Calculated properties

ScAu2Sn (P4/mmm)
functional: PBEsol
elastic modulus C13: 102.9 GPa
elastic modulus C33: 162.3 GPa
elastic modulus C44: 44.08 GPa
isotropically averaged Drude plasma energy: 6.270 eV
free-carrier plasma energy in the ab plane: 5.279 eV
Drude plasma frequency for light polarized along c: 7.886 eV

CsLi2BiBr6 (R-3)
functional: PBEsol
elastic modulus C13: 6.18 GPa
elastic modulus C33: 19.92 GPa
elastic modulus C44: 4.11 GPa
VRH Poisson's ratio: 0.286
longitudinal wave speed cL in a polycrystal: 2.311 km s⁻¹
S-wave velocity of the polycrystalline material: 1.265 km s⁻¹